Calculated properties

RPBE//r2SCAN+rVV10 run on β-Si3N4(0001) with 6.0 NH2 and 6.0 NH per nm², etch step (*N)2TiF2 + HF(g) + H2O(g) → (*N)TiF3 + *NH + H2O(g) (HF breaking the Ti-N back bond, with H2O as the proton's relay; once the site has reacted with 1 HF; Ti in place of the reacting Si atom; the site also has a dative bond to *NH2), 1.50 nm² cell (remark: not checked against measurements; a proton is already shared or passed in the adsorbed state) finished: joint adsorption energy of both molecules prior to reaction, with negative values for bound states = -0.61 eV
RPBE//r2SCAN+rVV10 run on amorphous Si2N2O with 1.7 NH2, 3.4 OH and 3.4 NH per nm², etch step (*NH)(*O)SiF2 + HF(g) + H2O(g) → (*NH)SiF3 + *OH + H2O(g) (HF breaking the Si-O back bond, with H2O as the proton's relay; once the site has reacted with 1 HF), at the Si that starts bonded to F at 1.58, F at 1.60, O at 1.62 and N at 1.68 Å, whose 1.62 Å bond breaks, 1.18 nm² cell (remark: not checked against measurements; one patch of a glass that a learned potential made; one site of one small amorphous model; the surface is metastable, as it has a lower form) finished: simultaneous adsorption energy of both reactant molecules (below zero when bound) = -0.92 eV, reaction energy from separated reactants to separated products at the most favorable site found = -0.83 eV
HSE06-D3(BJ)//r2SCAN+rVV10 run on α-cristobalite SiO2 (101) slab, NH2 coverage 4.9 nm⁻², etch step (*O)3SiF + HF(g) + NH3(g) → (*O)2SiF2 + *OH + NH3(g) (HF breaking the Si-O back bond, with NH3 as the proton's relay), lateral cell size: 1.63 nm² (remark: not checked against measurements; the surface is metastable, as it has a lower form) finished: simultaneous adsorption energy of both reactant molecules (below zero when bound) = -1.19 eV, ΔE_rxn with reactants and products at infinite separation = 0.14 eV, reaction energy from separated reactants to separated products at the most favorable site found = -0.37 eV, adsorbed product complex energy with respect to the isolated reactants = -0.25 eV
HSE06-D3(BJ)//r2SCAN+rVV10 with a ωB97M-V cluster correction run on Ge(111), with one H on each top Ge atom, etch step (*Ge)3Ge(OH) + H2O(g) + NH3(g) → (*Ge)2Ge(OH)2 + *GeH + NH3(g) (H2O breaking the Ge-Ge back bond, with NH3 as the proton's relay), 1.25 nm² cell (remark: not checked against measurements) finished: simultaneous adsorption energy of both reactant molecules (below zero when bound) = -0.82 eV, ΔE_rxn with reactants and products at infinite separation = 0.77 eV, adsorbed product complex energy with respect to the isolated reactants = 0.54 eV, desorption energy E_des of the volatile product = 0.23 eV
r2SCAN+rVV10 run on (110)-oriented silicon in which every top surface atom carries one H atom, etch step (*Si)Si(OH)3 + H2O(g) + H2O(g) → *SiH + H2O(g) + Si(OH)4(g) (H2O breaking the last Si-Si back bond, with a second H2O as the proton's relay; once the site has reacted with 2 H2O), lateral cell size: 1.25 nm² (remark: not checked against measurements) finished: simultaneous adsorption energy of both reactant molecules (below zero when bound) = -1.06 eV